1. hydroxylated m-HfO2(-111) slab with 2.3 singly coordinated and 2.3 bridge-bonded OH groups per nm² of surface, C atom (bonded to O and 2 C) of intact adsorbed acetylacetone (enol), coverage 0.76 per nm²: r2SCAN+rVV10 (remark: at best metastable, as a reacted form is lower; a bond of the surface opens) r(C-O) 1.34 Å, minimum bond distance r_min(C–C) 1.35 Å, longest C-C bond distance 1.49 Å, Δz above the uppermost heavy atom of the adsorbate-free surface 1.6 Å